Computed values

We ran rev-vdW-DF2 on Hf2CN (I41/amd, tetragonal) and found that its density of states within about 0.2 eV of the Fermi level is 0.208 states/eV per atom. When Ta3WCu4Al4 (Cm, monoclinic) is calculated with DFT-HSE06, the bulk modulus is 185 GPa.